Task: estimate the r2SCAN+rVV10 result for AlN(10-10), with one OH on each top Al and one H on each top N, after adsorbing 4.3 HCl per nm² (0.93 nm² cell) (remark: a rebuilt layer, which a real surface needn't reach; from a provisional projection; the starting surface has a lower form).
Answer: bond-averaged Cl-Al ICOHP for added Cl atoms with Al coordination number 1 -7.84 eV and mean Cl-Al bond order (ICOBI) for added Cl bonded to 1 Al 0.96